TiGe (F-43m) by WC -> calculated smallest direct gap 0.157 eV
KMgP (P4/nmm) by PBEsol -> volume per atom 24.5 Å³ per atom
Fe5Co3 (Im-3m) by PBEsol -> volume per atom 11.1 Å³ per atom
cubic CaTiO3 (Pm-3m) by HSEsol -> calculated band gap 3.33 eV [measured: CaTiO3 (Pnma): band gap = 3.5 eV (powder)]
CdSnSi2O7 (C2), (001) plane strained biaxially by +1.5% by r2SCAN+rVV10 -> CBM effective mass 0.36 m0
CsTeSeO6 (Imma) by PBE -> formation energy per atom -0.93 eV atom⁻¹
TaVO5 (P2/m) by r²SCAN -> shortest O nearest-neighbour distance 1.720 Å, maximum first-shell bond length around oxygen 2.106 Å
ordered In0.8Al0.2Sb (R3m) by PBEsol -> density 5.424 g/cm3, nearest-neighbor distance averaged over all atoms 2.773 Å, a 4.561 Å, c 55.82 Å, average nearest-neighbor distance at the 4-coordinate Sb site 2.793 Å
MgCdSSe (P3m1), on the lattice of MgZnSSe by HSE06 -> calculated smallest direct gap 2.635 eV
Ge2Sn3O10 (Cmmm) by PBE -> volume per atom 11.4 Å³ per atom
ordered W0.875Mo0.125 (P-4m2), uniaxial [110] strain of +2% by r²SCAN -> volume per atom 16.3 Å³ per atom
ScLa2InO6 (R3) by r²SCAN -> density 6.386 g/cm3, nearest-neighbor distance averaged over all atoms 2.159 Å, a 5.821 Å, c 14.19 Å, average nearest-neighbor distance at the 6-coordinate La site 2.516 Å